Calculated properties

Crystal & Functional & DOS within ~0.2 eV of E_F [states/eV per atom] & Average Fermi velocity [10⁵ m/s] \\
\hline
rock salt titanium(IV) carbide & RPBE & 0.150 & 5.743 \\